Crystal, Case, Theory, Remark, "Lower bound on log10 of the ratio of uptake rates, Cu(111) to AlN, at 150 °C", "Lower bound on log10 of the ratio of uptake rates, Cu(111) to AlN, at 250 °C", "Lower bound on log10 of the ratio of uptake rates, Cu(111) to AlN, at 350 °C", Upper limit of log10(R_Cu(111)/R_AlN) for uptake at 150 °C, Upper limit of log10(R_Cu(111)/R_AlN) for uptake at 250 °C, Upper limit of log10(R_Cu(111)/R_AlN) for uptake at 350 °C
bare Cu(111) vs. AlN(0001) with θ(NH2) = 0.75 and θ(NH3) = 0.25 per top Al atom, "initial uptake of bis(cyclopentadienyl)dimethylhafnium with no inhibitor, 10 Pa precursor partial pressure", transition-state theory on optB88-vdW//r2SCAN+rVV10 (no better than guessing on published processes), "r2SCAN+rVV10 missed its lab check on sticking probabilities; first steps on ideal surfaces, not a film's selectivity; the limits are for a further step that takes 1 s or no time; this approach missed its lab check on selectivity; uptake on AlN is rough; uptake on Cu(111) may be too high", 13.9, 11.4, 9.7, 17.8, 14.3, 11.9